Calculated properties

## Sm3Si6N11 (P4bm)
DFT-r2SCAN results
α_h: 2.38
hole polaron binding energy: 166 meV
hole effective mass including the polaron correction: 2.5 m_0
mean LO phonon frequency ω_LO: 68 meV